Calculated properties

According to HSE06 on r2SCAN geometries, an O atom (bonded to 2 In and 2 Ga at 1.87 to 2.60 Å) in amorphous InGaZnO4 of low density (5.53 g/cm³) (defect-free, quenched sample 2) (remark: such values missed their lab check; a learned potential made the glass) has a ¹⁷O quadrupolar coupling constant C_Q of 4.92 MHz.